PET-MAD-S 1.6 (machine-learned potential) predicts that rhombohedral Zn4SeTe3 [R3m] (+1.5% uniaxial deformation along [0001]) has a volume of 27.3 Å³/atom.
PW91 predicts that monoclinic NiAgCu2 [P2] has a density of states within about 0.2 eV of the Fermi level of 0.501 states/eV per atom.
PBEsol gives rhombohedral Li2NbBiO6 [R-3] (under biaxial strain of -2% in the (11-20) plane) a lattice constant c of 14.02 Å, a density of 6.269 g/cm³, a mean distance to the nearest neighbour of 1.939 Å, a shortest distance from O to its first shell of neighbours of 1.912 Å, a longest distance from O to its first shell of neighbours of 2.100 Å and a strain normal to the (11-20) plane of 1.369 %.
EAM (force field) predicts that orthorhombic TiFe3Co2 [Cmmm] (under biaxial strain of -2% in the (010) plane) has a volume of 11.9 Å³/atom.
B3LYP gives rhombohedral Cd5S3Se2 [R3m] a theoretical smallest direct gap of 1.994 eV.
PBE gives a nanosheet of HfVSe4 (uniaxial Δa/a0 = +0.5%, with a the shortest lattice vector) a work function of 5.48 eV.
PBEsol predicts that orthorhombic In2TeS [Fmmm] (at 4 GPa) has a volume of 24.6 Å³/atom.
PBEsol predicts that triclinic NaLiLa2Ti4O12 [P1] has a volume of 11.4 Å³/atom.
MACE-MPA-0 (machine-learned potential) gives rhombohedral Mg2TiSiO6 [R3] a shear modulus (Hill average) of 94.07 GPa, a Young's modulus (Hill average) of 237.7 GPa, an elastic constant C11 of 348.4 GPa, an elastic constant C12 of 134.3 GPa, an elastic constant C13 of 72.90 GPa and an elastic constant C33 of 275.9 GPa.
PBE predicts that hexagonal HfCo3C2 [P6/mmm] has a volume of 9.8 Å³/atom.
PET-OMat-S (machine-learned potential) predicts that Co2PdNi4 [R-3m] (+2.4% biaxial strain in the (0001) plane) has an energy relative to the unstrained cell of 15.40 meV/atom and a mean in-plane stress, positive in tension of 8.421 GPa.
CHGNet 0.3.0 (machine-learned potential) gives monoclinic TaNb2VO10 [Pm] (-0.5% uniaxial deformation along [100]) an energy relative to the unstrained cell of 0.113 meV/atom and a uniaxial stress, positive in tension of -0.520 GPa.
AM05 predicts that NaNiO2 [P21/c] (+3% biaxial strain in the (001) plane) (remark: doubtful) has a density of states within about 0.2 eV of the Fermi level of 0.220 states/eV per atom and a spin polarisation near the Fermi level of 81.67 %.
WC gives monoclinic SnGeSi2O8 [P2/m] a theoretical band gap of 1.76 eV.
PBE predicts that double perovskite barium yttrium tantalate [Fm-3m] (+1% uniaxial deformation along [110]) has a volume of 15.5 Å³/atom.
rev-vdW-DF2 predicts that TaSn [P63/mmc] has a density of states within about 0.2 eV of the Fermi level of 1.165 states/eV per atom and a mean Fermi velocity of 2.945 10⁵ m/s.